Task: estimate the HSE06+D3(BJ) result for Al5GaTe6 (space group Cm).
Answer: hole effective mass (harmonic mean over directions) 0.293 m₀, G$_{Hill}$ 20.01 GPa, E$_{Hill}$ 49.48 GPa, highest Gamma-point phonon wavenumber of the calculated cell 457.5 cm-1, GaTe–AlTe mixing energy (R$\bar{3}$m endmembers as reference) -3.396 meV atom⁻¹ and Poisson's ratio from the Hill-averaged bulk and shear moduli 0.236

Task: estimate the PBEsol result for Na$_4$Ag$_2$ICl$_5$ (space group C2/m) (remark: doubtful).
Answer: hole effective mass (harmonic mean over directions) 1.509 m₀